PBEsol predicts that a substitutional carbon impurity at the germanium site (CGe) in tetragonal germanium(IV) selenide [I-42d] (substitution level 1/10) has a substitutional energy of 2.99 eV.